First-principles data

With r2SCAN meta-GGA, we obtain for Y2VRu3 (space group P6_3/mmc) a L* value of 82, an a* (CIELAB colour) of 2, a b* of 0.00 and a CIELAB chroma of 2.

With r2SCAN+U, we obtain for NiSbO4 (space group I4_1md) a L* value of 47, an a* (CIELAB colour) of 26, a b* of 12 and a CIELAB chroma of 28.

With r2SCAN meta-GGA, we obtain for MgZn2In (space group P4/mmm) a L* value of 95, an a* (CIELAB colour) of -1, a b* of 1 and a CIELAB chroma of 2.

With r2SCAN meta-GGA, we obtain for SrAuScS3 (space group P2_1/m) a L* value of 56, an a* (CIELAB colour) of 2, a b* of -3 and a CIELAB chroma of 4.

With r2SCAN meta-GGA, we obtain for MoPd2Ge3 (space group Pmc21) a L* value of 76, an a* (CIELAB colour) of 0.00, a b* of 0.00 and a CIELAB chroma of 1.

With r2SCAN meta-GGA, we obtain for HfFe (space group Pm-3m) a L* value of 74, an a* (CIELAB colour) of 4, a b* of -3 and a CIELAB chroma of 5.

Calculations on CaMgBi (space group I4/mmm) with r2SCAN+rVV10 yield a L* value of 73, an a* (CIELAB colour) of -1, a b* of -2 and a CIELAB chroma of 2.

Calculations on HfAg4Zn5 (space group P4/mmm) with r2SCAN meta-GGA yield a L* value of 84, an a* (CIELAB colour) of 8, a b* of 14 and a CIELAB chroma of 16.

Calculations on Ba3RhC4 (space group C2/m) with r2SCAN meta-GGA yield a L* value of 66, an a* (CIELAB colour) of -2, a b* of 5 and a CIELAB chroma of 6.

With r2SCAN meta-GGA, we obtain for Hf6Si2P (space group P-62m) a L* value of 82, an a* (CIELAB colour) of -4, a b* of 11 and a CIELAB chroma of 12.

Calculations on SrRhGa3 (space group I4mm) with r2SCAN meta-GGA yield a L* value of 86, an a* (CIELAB colour) of 1, a b* of 12 and a CIELAB chroma of 12.

Calculations on BiScTaO6 (space group P4_2nm) with r2SCAN meta-GGA yield a L* value of 52, an a* (CIELAB colour) of 5, a b* of 12 and a CIELAB chroma of 13.